harmonic transition-state theory on RPBE//rev-vdW-DF2 run on reaction Si3H8* + Cl* → SiH3SiH2SiH2* + HCl* on Si-terminated C54-TiSi2(111) precovered with 10.3 Cl per nm², slab area 1.36 × 10⁻¹⁴ cm² per cell (remark: the surface itself rearranges; the layer rearranges into a lower form than its reference; an adsorbed state may be short-lived; it may split as it lands; the layer has a lower arrangement that the search missed; the barrier may be too high, as the path starts above the reactants' lowest state; may include a further rebuilding of the surface) finished: log10 of the forward reaction rate per site in s⁻¹ at unit coverages and 200 °C = -26.5, log10 of the forward reaction rate per site in s⁻¹ at unit coverages and 300 °C = -20.0, log10 of the forward reaction rate per site in s⁻¹ at unit coverages and 400 °C = -15.4